DFT results

compound, space group, method, remark, result
Ni3Ag, "Pm-3m, cubic", SevenNet-0 (machine-learned potential), -, arithmetic mean of the Voigt and Reuss shear moduli 44.42 GPa; Young's modulus (Voigt–Reuss–Hill average) 121.9 GPa; c11 190.3 GPa; c12 143.4 GPa; c44 68.03 GPa; ν_VRH 0.372
MnNb, Pm-3m, PET-OMAD-S (machine-learned potential), -, arithmetic mean of the Voigt and Reuss shear moduli 73.06 GPa; Young's modulus (Voigt–Reuss–Hill average) 197.0 GPa; c11 378.1 GPa; c12 135.4 GPa; c44 51.35 GPa; ν_VRH 0.348
La2Zn2AsSbO2, "P4mm, tetragonal", PBEsol, -, arithmetic mean of the Voigt and Reuss shear moduli 31.27 GPa; Young's modulus (Voigt–Reuss–Hill average) 81.78 GPa; c11 155.0 GPa; c12 42.70 GPa; c13 44.77 GPa; c33 86.26 GPa
Ga7PSb6, "I-4m2, tetragonal", SevenNet-0 (machine-learned potential), -, arithmetic mean of the Voigt and Reuss shear moduli 17.37 GPa; Young's modulus (Voigt–Reuss–Hill average) 46.04 GPa; c11 67.80 GPa; c12 28.34 GPa; c13 34.87 GPa; c33 63.89 GPa
Cu2ZnGeTe2S2, "Fmm2, orthorhombic", SevenNet-0 (machine-learned potential), -, "arithmetic mean of the Voigt and Reuss shear moduli 12.05 GPa; Young's modulus (Voigt–Reuss–Hill average) 33.70 GPa; largest normal-mode wavenumber at the simulation cell's Brillouin-zone center 270.3 1/cm; energy of mixing ΔE_mix (reference states: Cu2ZnGeTe4 and Cu2ZnGeS4, both in space group I-42m) 45.47 meV atom⁻¹; ν_VRH 0.398; polycrystalline longitudinal sound velocity 3.696 km/s"
Na2PbOTe, P4/mmm, PBEsol, -, arithmetic mean of the Voigt and Reuss shear moduli 28.40 GPa; Young's modulus (Voigt–Reuss–Hill average) 71.09 GPa; c11 79.25 GPa; c12 32.31 GPa; c13 26.23 GPa; c33 103.1 GPa
PdCu2Sn2, "P-6m2, hexagonal", PET-MAD-S 1.6 (machine-learned potential), -, arithmetic mean of the Voigt and Reuss shear moduli 33.28 GPa; Young's modulus (Voigt–Reuss–Hill average) 90.01 GPa; c11 153.9 GPa; c12 99.87 GPa; c13 47.85 GPa; c33 216.3 GPa
PdPtAg10, "C2/m, monoclinic", MACE-MPA-0 (machine-learned potential), -, "arithmetic mean of the Voigt and Reuss shear moduli 32.60 GPa; Young's modulus (Voigt–Reuss–Hill average) 87.87 GPa; largest normal-mode wavenumber at the simulation cell's Brillouin-zone center 161.0 1/cm; energy of mixing ΔE_mix (reference states: PdAg5 and PtAg5, both in space group Cmmm) -0.314 meV atom⁻¹; ν_VRH 0.348; polycrystalline longitudinal sound velocity 3.575 km/s"
InGa5P6, "Pmm2, orthorhombic", PET-OMat-S (machine-learned potential), -, arithmetic mean of the Voigt and Reuss shear moduli 43.98 GPa; Young's modulus (Voigt–Reuss–Hill average) 109.6 GPa; ν_VRH 0.246; calculated Vickers hardness (empirical relation) 6.640 GPa; polycrystalline longitudinal sound velocity 5.622 km/s; S-wave velocity of the polycrystalline material 3.261 km/s
β-NiAs2, -, PET-OMAD-S (machine-learned potential), -, arithmetic mean of the Voigt and Reuss shear moduli 49.55 GPa; Young's modulus (Voigt–Reuss–Hill average) 130.7 GPa; ν_VRH 0.319; polycrystalline longitudinal sound velocity 5.094 km/s; S-wave velocity of the polycrystalline material 2.626 km/s; Θ_D (elastic) 347.0 K
Sc2ZrTiCu8, "I4/mmm, tetragonal", PET-OMat-S (machine-learned potential), -, arithmetic mean of the Voigt and Reuss shear moduli 43.16 GPa; Young's modulus (Voigt–Reuss–Hill average) 114.9 GPa; c11 214.8 GPa; c12 34.09 GPa; c13 87.31 GPa; c33 177.6 GPa
ZrSnGe2O8, "Imm2, orthorhombic", PET-MAD-S 1.6 (machine-learned potential), -, arithmetic mean of the Voigt and Reuss shear moduli 102.3 GPa; Young's modulus (Voigt–Reuss–Hill average) 264.1 GPa; ν_VRH 0.291; polycrystalline longitudinal sound velocity 7.527 km/s; S-wave velocity of the polycrystalline material 4.088 km/s; Θ_D (elastic) 612.1 K
CdHg6Se5Te2, "R3m, rhombohedral", N12, -, arithmetic mean of the Voigt and Reuss shear moduli 14.48 GPa; Young's modulus (Voigt–Reuss–Hill average) 39.03 GPa; c11 66.81 GPa; c12 32.82 GPa; c13 28.40 GPa; c33 72.68 GPa
Rb3LaBr6, "R-3, rhombohedral", PBEsol, -, arithmetic mean of the Voigt and Reuss shear moduli 3.91 GPa; Young's modulus (Voigt–Reuss–Hill average) 10.53 GPa; c11 19.70 GPa; c12 11.67 GPa; c13 8.22 GPa; c33 12.37 GPa
CaIn2S4, Cccm, PET-OMat-S (machine-learned potential), -, arithmetic mean of the Voigt and Reuss shear moduli 16.01 GPa; Young's modulus (Voigt–Reuss–Hill average) 41.69 GPa; ν_VRH 0.302; polycrystalline longitudinal sound velocity 3.864 km/s; S-wave velocity of the polycrystalline material 2.058 km/s; Θ_D (elastic) 234.2 K
LaAu2Al, "R-3m, rhombohedral", PET-OMat-S (machine-learned potential), doubtful: it relaxed to a cell whose proportions differ from the given one's by over 8%, arithmetic mean of the Voigt and Reuss shear moduli 22.80 GPa; Young's modulus (Voigt–Reuss–Hill average) 62.60 GPa; c11 127.3 GPa; c12 63.95 GPa; c13 68.69 GPa; c33 90.47 GPa
Hg3STe2, "Imm2, orthorhombic", Stillinger-Weber (force field), -, arithmetic mean of the Voigt and Reuss shear moduli 15.93 GPa; Young's modulus (Voigt–Reuss–Hill average) 43.07 GPa; ν_VRH 0.352; polycrystalline longitudinal sound velocity 2.940 km/s; S-wave velocity of the polycrystalline material 1.406 km/s; Θ_D (elastic) 150.6 K
AuAgCu, "Imm2, orthorhombic", SevenNet-l3i5 (machine-learned potential), doubtful: it relaxed to a cell whose proportions differ from the given one's by over 8%, arithmetic mean of the Voigt and Reuss shear moduli 24.42 GPa; Young's modulus (Voigt–Reuss–Hill average) 68.59 GPa; ν_VRH 0.404; polycrystalline longitudinal sound velocity 3.459 km/s; S-wave velocity of the polycrystalline material 1.387 km/s; Θ_D (elastic) 185.4 K
BaGa2O4, "I4_1/a, tetragonal", SevenNet-l3i5 (machine-learned potential), -, arithmetic mean of the Voigt and Reuss shear moduli 19.69 GPa; Young's modulus (Voigt–Reuss–Hill average) 55.18 GPa; c11 127.1 GPa; c12 46.61 GPa; c13 79.41 GPa; c33 234.7 GPa
NiPtCuAl, Pmmm, SevenNet-l3i5 (machine-learned potential), -, arithmetic mean of the Voigt and Reuss shear moduli 59.71 GPa; Young's modulus (Voigt–Reuss–Hill average) 161.1 GPa; ν_VRH 0.349; polycrystalline longitudinal sound velocity 4.839 km/s; S-wave velocity of the polycrystalline material 2.332 km/s; Θ_D (elastic) 331.8 K
Pd2Cu2Zn, "I4/mmm, tetragonal", PET-OMat-S (machine-learned potential), -, arithmetic mean of the Voigt and Reuss shear moduli 46.41 GPa; Young's modulus (Voigt–Reuss–Hill average) 125.8 GPa; c11 178.7 GPa; c12 121.9 GPa; c13 136.3 GPa; c33 160.3 GPa
CaMg2Sb2, P-3m1, PET-OMAD-S (machine-learned potential), -, arithmetic mean of the Voigt and Reuss shear moduli 26.56 GPa; Young's modulus (Voigt–Reuss–Hill average) 65.18 GPa; c11 78.44 GPa; c12 27.06 GPa; c13 21.19 GPa; c33 65.10 GPa
Mg2AgZnHg2, C2/m, PET-MAD-S 1.6 (machine-learned potential), -, arithmetic mean of the Voigt and Reuss shear moduli 16.44 GPa; Young's modulus (Voigt–Reuss–Hill average) 45.51 GPa; largest normal-mode wavenumber at the simulation cell's Brillouin-zone center 231.2 1/cm; ν_VRH 0.384; polycrystalline longitudinal sound velocity 3.168 km/s; S-wave velocity of the polycrystalline material 1.373 km/s
LaRhCo2, "R-3m, rhombohedral", SevenNet-0 (machine-learned potential), -, arithmetic mean of the Voigt and Reuss shear moduli 28.04 GPa; Young's modulus (Voigt–Reuss–Hill average) 77.17 GPa; c11 205.6 GPa; c12 132.9 GPa; c13 56.39 GPa; c33 113.7 GPa